Computed values

We ran r2SCAN meta-GGA on monoclinic SrPt2As2 in #14 and found that its density is 10.41 g/cm³, its cohesive energy is 4.63 eV/atom and its states at Fermi level is 0.56 per eV per atom.
We ran DFT (PBE) on cubic Th3Sn2Te2 in #199 and found that its density is 9.31 g/cm³, its energy above competing phases is 40 meV/atom, its cohesive energy is 5.15 eV/atom and its states at Fermi level is 0.44 per eV per atom.
As measured, Na2SiO3 (Cmc21) has a density of 2.614 g/cm³. When orthorhombic sodium metasilicate (Na2SiO3) in #36 is calculated with r2SCAN meta-GGA, the density is 2.67 g/cm³ and the energy above competing phases is -52 meV/atom.
In experiments on CuInSnS4 (cubic, Fd-3m), the density is 4.906 g/cm³ (calculated from X-ray cell). We ran r2SCAN meta-GGA on CuInSnS4 in Imma and found that its density is 4.85 g/cm³, its energy above competing phases is -17 meV/atom and its cohesive energy is 3.63 eV/atom.
We ran r2SCAN meta-GGA on Ba2LaOsO6 in C2/m and found that its density is 7.35 g/cm³, its energy above competing phases is -51 meV/atom and its cohesive energy is 5.99 eV/atom.
When tetragonal dimanganese arsenide (Mn2As) in #129 is calculated with r2SCAN meta-GGA, the density is 6.52 g/cm³, the energy above competing phases is -19 meV/atom, the cohesive energy is 3.47 eV/atom and the states at Fermi level is 0.42 per eV per atom.
We ran r2SCAN meta-GGA on MnFeRh2Te2 in P-4m2 and found that its density is 8.23 g/cm³, its cohesive energy is 4.20 eV/atom and its states at Fermi level is 0.208 per eV per atom.
When monoclinic Rb2Nb3Cl9 in #12 is calculated with r2SCAN+rVV10, the density is 3.49 g/cm³, the energy above competing phases is -26 meV/atom and the cohesive energy is 4.25 eV/atom.
When Cu2SO4 (Fddd) is measured, the density is 3.605 g/cm³. When orthorhombic cuprous sulfate (Cu2SO4) in #70 is calculated with r2SCAN+rVV10, the density is 4.36 g/cm³, the energy above competing phases is 86 meV/atom and the cohesive energy is 4.25 eV/atom.
We ran r2SCAN+rVV10 on Rb2LiInI6 in I4 and found that its density is 4.47 g/cm³, its energy above competing phases is 30 meV/atom and its cohesive energy is 2.65 eV/atom.
When BaBi2Ta2O9 in I4/mmm is calculated with r2SCAN meta-GGA, the density is 9.18 g/cm³, the energy above competing phases is 17 meV/atom and the cohesive energy is 5.99 eV/atom.
We ran r2SCAN+U on tetragonal strontium nickel molybdate and found that its density is 5.80 g/cm³ and its energy above competing phases is -21 meV/atom.